{"formula": "PbTe", "sg": "P63/mmc", "xc": "LDA", "remark": "doubtful", "electron effective mass m* [m0]": 0.14, "experiment": "PbTe (halite, Fm-3m): electron mass = 0.21 m_e (density-of-states)"}
{"formula": "monoclinic K2AgAuO2", "sg": "C2/m, monoclinic", "xc": "HSE06", "volume per atom [Å³ per atom]": 27.8}
{"formula": "orthorhombic CrSCl (chromium sulfide chloride)", "sg": "Pmmn, orthorhombic", "case": "(001) in-plane biaxial strain of +1%", "xc": "PBEsol+SOC", "net magnetic moment μ [μB/atom]": 1.00}
{"formula": "ZrPd5Ga", "sg": "P4/mmm", "xc": "HISS", "DOS within ~0.2 eV of EF [states/eV per atom]": 0.139}